DFT results

According to DFT-PBE, orthorhombic Gd2 Ni1 Zn3 (space group Pmc21, orthorhombic) has a formation energy of -0.39 eV per atom.
According to r2SCAN+rVV10, tetragonal Ag1 Bi2 Rh1 Sc2 (space group P-4m2, tetragonal) has a formation energy of -0.65 eV per atom.
At the r2SCAN+rVV10 level, rhombohedral Ca1 Ge1 H6 O6 (space group R3, rhombohedral) shows a formation energy of -1.60 eV per atom.
At the DFT (r2SCAN) level, trigonal Al1 F6 Li1 Yb1 (space group P-31c, trigonal) shows a formation energy of -3.78 eV per atom.
At the r2SCAN+U level, triclinic Fe2 Ge1 O5 (space group P-1, triclinic) shows a formation energy of -1.71 eV per atom.
According to DFT (r2SCAN), tetragonal Mn1 Rh1 Sn1 (space group P4/nmm, tetragonal) has a formation energy of -0.37 eV per atom.
According to r2SCAN+rVV10, tetragonal Al1 Ca1 Nd1 O4 (space group P4/nmm, tetragonal) has a formation energy of -3.53 eV per atom.
According to DFT (r2SCAN), tetragonal Fe5 Li3 S8 (space group P-4, tetragonal) has a formation energy of -0.84 eV per atom.
According to DFT (r2SCAN), tetragonal Co10 Ge5 Mn4 Ta1 (space group I4/m, tetragonal) has a formation energy of -0.23 eV per atom.
At the DFT-PBE level, orthorhombic Er1 Ru1 Sn1 (space group Pnma, orthorhombic) shows a formation energy of -0.53 eV per atom.
At the DFT (r2SCAN) level, chalcopyrite copper gallium diselenide shows a formation energy of -0.57 eV per atom. In the lab, it shows a formation enthalpy of -316.6 kJ/mol, or -0.8203 eV/atom.
At the DFT (r2SCAN) level, trigonal As5 Cd2 La4 (space group P-3m1, trigonal) shows a formation energy of -1.37 eV per atom.
At the DFT (r2SCAN) level, monoclinic Co3 Ni1 Si2 (space group P21/m, monoclinic) shows a formation energy of -0.36 eV per atom.
According to DFT-PBE, rhombohedral B2 Mn1 O6 Zr1 (space group R-3, rhombohedral) has a formation energy of -2.49 eV per atom.
At the DFT (r2SCAN) level, Nb2Mo2O11 (space group Imm2) shows a formation energy of -2.43 eV per atom.
According to DFT (r2SCAN), WCoGe (space group Pnma) (no spin) has a formation energy of 0.10 eV per atom.
According to DFT (r2SCAN), cubic Ir2 Pb1 S4 (space group Fd-3m, cubic) (spin-unpolarized) has a formation energy of -0.42 eV per atom.
At the r2SCAN+rVV10 level, tetragonal B2 Pd1 S4 (space group P42/mnm, tetragonal) shows a formation energy of -0.46 eV per atom.
At the DFT (r2SCAN) level, Rh2CuPb (space group Fm-3m) shows a formation energy of -0.05 eV per atom.
At the DFT (r2SCAN) level, Na3Fe4As2P2 (space group I4/mmm) shows a formation energy of -0.38 eV per atom.
According to HSE06+D3, Tl2HgSnSe4 (space group I-42m) has a formation energy of -0.43 eV per atom.
According to DFT (r2SCAN), orthorhombic lithium metaborate (space group Cmc21, orthorhombic) has a formation energy of -2.50 eV per atom. Experimentally, LiBO2 (P21/c) has a formation enthalpy of -243.4 kcal/mol (298 K, solution calorimetry).
According to DFT (r2SCAN), hexagonal K1 Ni2 Sb1 Te2 (space group P63/mmc, hexagonal) has a formation energy of -0.47 eV per atom.
According to DFT (r2SCAN), monoclinic Cr3 H2 O8 Os1 (space group C2/m, monoclinic) has a formation energy of -1.78 eV per atom.